First-principles data

formula  symmetry  system  functional  result
Cd$_2$STe  P3m1  -  r2SCAN  incompressibility 48 GPa
S$_7$SeZn$_8$  Pm  +3% uniaxial strain along [010], other dimensions held  Stillinger-Weber (force field)  elastic strain energy 6.328 meV atom⁻¹; uniaxial stress σ (positive in tension) 3.436 GPa
SSeZr  P3m1  -  HSEsol  theoretical direct gap E$_g$,dir 1.949 eV
O$_5$RuW  I4mm  -  r2SCAN+rVV10  DOS near E$_F$ (about ±0.2 eV) 0.363 states/eV per atom; spin polarization around the Fermi energy -39.60 %; largest atomic spin magnetic moment 0.986 μ_B